Computed values

formula & symmetry & case & method & remark & result \\
\hline
(11$\bar{2}$0) rhombohedral intermetallic RuIr$_{3}$ surface & R$\bar{3}$m, No. 166 & thickness t = 8.1 Å & optB86b-vdW & doubtful: it includes the strain energy of another functional's geometry & surface energy 3.39 J/m² \\
TiIrGe & P-62c & Zr substituting for Ti, 1 in 12 & DFT-PBEsol & - & density of states within about 0.4 eV of the Fermi level 0.452 states/eV per atom \\
Y2Zn6Ge3 & P-62m & - & DFT-PBEsol & - & lowest optical phonon at the zone centre (negative if imaginary) 68.83 cm⁻¹ \\
tetragonal palladium indium antimonide Pd$_{7}$InSb$_{2}$ & I4/mmm, No. 139 & - & DFT-PBEsol & without LO-TO splitting & top optical phonon 213 cm⁻¹ \\
L12 TiPd3 & Pm-3m & Fe substituting for Ti, 1 in 8 & PET-OMat-S (machine-learned potential) & - & substitution energy 2.10 eV \\
Pd2AsTe & P21/c & (010) surface, 16.1 Å film & DFT-PBEsol & - & surface energy 0.81 J/m² \\
(101) tetragonal Hf$_{4}$SiP surface & P4/mcc, No. 124 & thickness t = 10.1 Å & r²SCAN+SOC & - & density of states within about 0.2 eV of the Fermi level 0.534 states/eV per atom \\
monoclinic intermetallic Eu$_{2}$Ca$_{4}$Sn$_{3}$Pb$_{5}$ & C2, No. 5 & - & DFT-PBEsol & - & volume 31.1 Å³ per atom \\
Co2Al3 & I4/mmm & neutral Co vacancy, 25-atom cell & DFT (LDA) & - & density of states within about 0.4 eV of the Fermi level 0.460 states/eV per atom; spin polarisation near the Fermi level 0.97 %; net spin moment of the cell 2.267 μB; largest spin moment on one atom 0.494 μB \\
rhombohedral scandium tin oxide ScSnO$_{2}$ & R$\bar{3}$m, No. 166 & - & DFT (LDA) & - & density of states within about 0.4 eV of the Fermi level 0.122 states/eV per atom \\
(11$\bar{2}$0) rhombohedral intermetallic MgSc$_{2}$Hf surface & R$\bar{3}$m, No. 166 & thickness t = 11.1 Å & DFT-HSE06 & - & work function 3.25 eV \\
(0001) rhombohedral platinum gold antimonide Pt$_{3}$AuSb$_{8}$ surface & R$\bar{3}$, No. 148 & thickness t = 11.3 Å & HISS & - & density of states within about 0.2 eV of the Fermi level 0.354 states/eV per atom \\
VRu2Zn & Fm-3m & neutral Ru vacancy, 32-atom cell & DFT-PBEsol & - & density of states within about 0.4 eV of the Fermi level 0.813 states/eV per atom \\
tetragonal Fr$_{2}$AsOF$_{5}$ & I4mm, No. 107 & - & HISS & - & calculated smallest direct gap 6.206 eV \\
tetragonal intermetallic NbPd$_{6}$Cu & P4/mmm, No. 123 & neutral Cu on the Nb site, calculated in a cell of 32 atoms & DFT-r2SCAN & - & density of states within about 0.4 eV of the Fermi level 0.838 states/eV per atom \\
(010) orthorhombic ordered Cd$_{0.8}$Hg$_{0.2}$S$_{0.8}$Se$_{0.2}$ surface & Imm2, No. 44 & thickness t = 8.3 Å & PBEsol+D3(BJ) & doubtful: it includes the strain energy of another functional's geometry & surface energy 0.63 J/m² \\
tetragonal potassium yttrium telluride KYTe$_{4}$ & P4/nbm, No. 125 & - & DFT-PBEsol & - & elastic constant C44 11.64 GPa; highest zone-centre vibration of the computed cell 167.6 cm⁻¹; Poisson's ratio (Hill average) 0.260; longitudinal speed of sound in a polycrystal 3.104 km/s; transverse speed of sound in a polycrystal 1.767 km/s; elastic Debye temperature 182.4 K \\
(10$\bar{1}$0) trigonal intermetallic V$_{2}$Ru surface & P$\bar{3}$m1, No. 164 & thickness t = 10.7 Å & r²SCAN+D3(BJ) & - & surface energy 3.53 J/m² \\
(100) tetragonal Sr$_{2}$OPo surface & P4/nmm, No. 129 & thickness t = 9.6 Å & HISS & doubtful: it includes the strain energy of another functional's geometry & surface energy 0.63 J/m² \\
Ti2CoZn & P4/mmm & - & DFT-PBEsol & without LO-TO splitting & top optical phonon 296 cm⁻¹ \\
(11$\bar{2}$0) rhombohedral ordered Rb$_{0.5}$Na$_{0.5}$HgBr$_{3}$ surface & R$\bar{3}$, No. 148 & thickness t = 7.1 Å & DFT-HSE06 & doubtful: it includes the strain energy of another functional's geometry & surface energy 0.03 J/m² \\
(010) orthorhombic hafnium tantalum carbide HfTa$_{2}$C$_{2}$ surface & Immm, No. 71 & thickness t = 8.6 Å & DFT-r2SCAN & - & mean distance to the nearest neighbour 2.140 Å; distance between the film's outermost nuclei 6.716 Å; shortest distance between two atoms 2.051 Å \\
(001) cubic silver sulfide AgS$_{2}$ surface & Pa$\bar{3}$, No. 205 & thickness t = 15.3 Å & PET-OMAD-S (machine-learned potential) & - & surface energy 0.22 J/m² \\
tetragonal intermetallic ZrCoPt$_{2}$ & P4/mmm, No. 123 & neutral vacant Zr site, calculated in a cell of 32 atoms & r²SCAN+rVV10 & - & density of states within about 0.4 eV of the Fermi level 0.434 states/eV per atom; spin polarisation near the Fermi level -62.55 %; net spin moment of the cell 10.63 μB; largest spin moment on one atom 1.788 μB \\